First-principles data

| Crystal | Space group | System | Functional | Calculated VBM–CBM gap [eV] |
|---|---|---|---|---|
| Mo3 S8 W1 | Pmm2, #25 | under 4.5 GPa pressure | HSE06@PBE | 0.99 |